Computed values

formula	symmetry	case	functional	remark	result
Nb2CoIrPd8	P-4m2	-	SevenNet-l3i5 (machine-learned potential)	-	lowest zone-center optical phonon frequency (negative if imaginary) -100.7 cm^-1
Y₃Ru₂Al	P4/mmm, #123	-	r2SCAN	-	lowest zone-center optical phonon frequency (negative if imaginary) 76.10 cm^-1
Mn₃Pt₄In	I4/mmm, #139	-	MACE-MPA-0 (machine-learned potential)	not the ground state	lowest zone-center optical phonon frequency (negative if imaginary) 75.61 cm^-1
CaLaRu₄Ge₄	P4/mmm, #123	-	PET-OMat-S (machine-learned potential)	-	lowest zone-center optical phonon frequency (negative if imaginary) 65.51 cm^-1
Cu₂NiSn	P4/nmm, #129	-	r2SCAN	-	lowest zone-center optical phonon frequency (negative if imaginary) 96.16 cm^-1
Mg2ZnHg4Te7	R3m	-	PET-MAD-S 1.6 (machine-learned potential)	-	lowest zone-center optical phonon frequency (negative if imaginary) 12.50 cm^-1
InTeS	P2₁/c, #14	-	PET-OMAD-S (machine-learned potential)	doubtful: it relaxed to a cell whose proportions differ from the given one's by over 8%	lowest zone-center optical phonon frequency (negative if imaginary) 15.71 cm^-1
Ca2LaPt2PdGa3	Amm2	-	r2SCAN	-	lowest zone-center optical phonon frequency (negative if imaginary) 50.93 cm^-1
PbBi2Ta2O9	I4/mmm	-	SevenNet-l3i5 (machine-learned potential)	-	lowest zone-center optical phonon frequency (negative if imaginary) -77.88 cm^-1
C₄H₂N₂O₄	P2₁/c, #14	-	r²SCAN+D3(BJ)	-	lowest zone-center optical phonon frequency (negative if imaginary) 87.83 cm^-1
wolframite InTaO4	P2/c	-1% uniaxial strain along [100]	PBEsol	-	lowest zone-center optical phonon frequency (negative if imaginary) 106.0 cm^-1; relative permittivity εr (electronic contribution, averaged over directions) 4.933; directionally averaged long-wavelength refractive index 2.221
hexagonal HfB₂	-	uniaxial [0001] strain of +3%, laterally clamped	PBEsol	-	lowest zone-center optical phonon frequency (negative if imaginary) 425.4 cm^-1
CaMnAl₆	P4/mmm, #123	-	LDA	-	lowest zone-center optical phonon frequency (negative if imaginary) 92.08 cm^-1
TaNi₂Al₅	I4/mmm, #139	-	MACE-MPA-0 (machine-learned potential)	-	lowest zone-center optical phonon frequency (negative if imaginary) 113.0 cm^-1
Y2ScInN4	Pmm2	-	PET-OMat-S (machine-learned potential)	-	lowest zone-center optical phonon frequency (negative if imaginary) 77.84 cm^-1
C₅H₆N₂S₅	P-1, #2	-	rVV10	-	lowest zone-center optical phonon frequency (negative if imaginary) 37.73 cm^-1
MgPb₄S₃Se₂	I4/mmm, #139	-	PBEsol	-	lowest zone-center optical phonon frequency (negative if imaginary) -126.5 cm^-1
LaMnP₂	R-3m, #166	-	PET-OMat-S (machine-learned potential)	-	lowest zone-center optical phonon frequency (negative if imaginary) 123.3 cm^-1
Ca₂RuAsO₆	C2/m, #12	-	MACE-MPA-0 (machine-learned potential)	-	lowest zone-center optical phonon frequency (negative if imaginary) 101.0 cm^-1
FeCo3Ni3	R3m	-	MACE-MPA-0 (machine-learned potential)	-	lowest zone-center optical phonon frequency (negative if imaginary) 63.36 cm^-1
C₄F₆	R-3m, #166	(0001) in-plane biaxial strain of +3%	PBEsol+D3(BJ)	-	lowest zone-center optical phonon frequency (negative if imaginary) -58.28 cm^-1
TlVN₂	Fd-3m, #227	-	PET-MAD-S 1.6 (machine-learned potential)	-	lowest zone-center optical phonon frequency (negative if imaginary) -214.5 cm^-1
CeReIn5	P4/mmm	-	MACE-MPA-0 (machine-learned potential)	-	lowest zone-center optical phonon frequency (negative if imaginary) 65.60 cm^-1
LiCd₂GaS₄	I-4, #82	-	MACE-MPA-0 (machine-learned potential)	-	lowest zone-center optical phonon frequency (negative if imaginary) 62.21 cm^-1